Calculated properties

| formula | system | theory | remark | segregation energy from its most stable form, off the lattice sites beside an empty Si site, in bulk NiSi2 (negative if bound) (most stable site) [eV] |
|---|---|---|---|---|
| C substituting for Si at the metastable form of the coincidence interface of Si-terminated NiSi2(111) with N-terminated TiN(111) | one solute atom per 0.88 nm², matched at 7:12 surface cells, rotated by 10.9°, TiN strained by -2.8% and -2.8% | GGA-PBEsol | not checked against measurements; an idealized interface, with no sites tried inside the TiN; the clean interface may be only metastable; the solute relaxes over 1 Å off that site | -1.97 |